DFT results

Calculations on NbTaSe8I (I422, No. 97) with GGA-PBEsol yield an energy relative to the composition-weighted average of Ta2Se8I and Nb2Se8I in their I422 forms of 0.189 meV atom⁻¹.